Simulation summary

orthorhombic TiSi (#62), Ti-site Li (LiTi)
functional: DFT (r2SCAN)
net Bader charge of lithium: 0.86 e
local magnetic moment on Li: 0 μB
Ω_rel: 1.7 Å³
d_min(Li-Si): 2.53 Å
d_min(Li-Ti): 3.17 Å

SiC (P63mc), interstitial Li at the quadruple Shockley stacking fault (4,4) on (0001), 4H polytype, Zhdanov numbers counted towards the Si face, charge +1
functional: r2SCAN (VASP)
Bader charge of Li at the lowest-energy site near the middle of the fault: 0.8 e
nearest-neighbour Li-C distance at the most stable site near the middle of the fault: 1.891 Å